Simulation summary

1. Ba5SrS2Se4 [C2/m, No. 12]: SevenNet-l3i5 (machine-learned potential) volume 35.2 Å³/atom
2. SnBi2Se2Te2 [R3m, No. 160]: GFN1-xTB (tight binding) volume 26.5 Å³/atom
3. AgHg2AlSe2S2 [Cm, No. 8]: PET-MAD-S 1.6 (machine-learned potential) volume 25.4 Å³/atom
4. Sn2GeSi [C2]: MS0 volume 27.5 Å³/atom